With r2SCAN meta-GGA, we obtain for a cobalt atom occupying a chromium lattice site (Co_Cr) in Cr-Rh-Sn compound CrRh2Sn (P4/mmm) (1 in 8) a mean density of states in a window of roughly ±0.4 eV centred on E_F of 0.610 states/eV per atom, a spin polarization P close to the Fermi level of 41.15 %, a total magnetization of the cell of 27.94 Bohr magnetons and a highest spin moment of any atom of 3.512 Bohr magnetons.